First-principles data

Q: What does r²SCAN + T-matrix and Boltzmann transport give for the titanium interstitial in Si (charge +1, 3 unpaired electrons, no free-carrier scattering) (remark: this method missed its lab check on dopants that give free carriers; leaves out scattering by the defect's spin or reorientation)?
A: The defect density required to reduce the lattice thermal conductivity by 10% at 300 K is 1.2e+19 cm⁻³ and the defect density required to reduce the lattice thermal conductivity by 50% at 300 K is 1.7e+20 cm⁻³.

Task: estimate the r²SCAN result for body-centered cubic Mo(111) covered by a thin melt-quenched MoO2 overlayer (layer of 43 atoms per nm², mean of 2 samples, 155 Å² surface cell) (remark: a learned potential made the layer).
Answer: mean Mo–Mo bond distance between adsorbed atoms and the substrate 2.92 angstrom and mean Mo-O bond length between added atoms and substrate 2.12 angstrom

Task: estimate the r²SCAN result for an O atom (bonded to 3 In and 1 Zn; 4.00 Å from the defect) at an O vacancy holding one H (charge +1; as H on metal; the missing O was bonded to 2 In and 1 Ga; nearest metals Ga at 1.7 Å, In at 2.0 Å, In at 2.4 Å, Ga at 3.3 Å and Zn at 3.8 Å) in low-density amorphous InGaZnO4 (4.75 g/cm³) (remark: not checked against measurements; a learned potential made the glass; without the cell's charged background, about 0.2 eV higher per unit of positive charge; with the core hole its sign may differ).
Answer: O 1s XPS binding energy shift (initial-state approximation) referenced to the mean of all O sites in the defect-free film 0.24 eV and ΔEB(O 1s, initial state) with respect to the same site in the defect-free cell 0.24 eV

Q: What does r²SCAN ΔSCF on r²SCAN+rVV10 geometries give for a surface Mo atom (bonded to 2 O, H and 10 Mo; 1.1 Å below the adsorbate-free surface's top heavy atom) beside reacted GeH4 (split into GeH3 (on Mo) and H (on Mo)) on 0.5 ML O(3-fold hollow)/Mo(110)-(2×1) (coverage 0.89 per nm²) (remark: its lab check passed, but had no case like this; other products may be lower)?
A: The Mo 3d5/2 binding energy (referenced to the Fermi level, calibrated to one measured line) is 228.30 eV, the XPS chemical shift of Mo 3d5/2 from the substrate component is 0.41 eV, the initial-state contribution to the Mo 3d5/2 core-level shift relative to the substrate peak is 0.51 eV and the final-state contribution to the Mo 3d5/2 core-level shift relative to the substrate peak is -0.10 eV.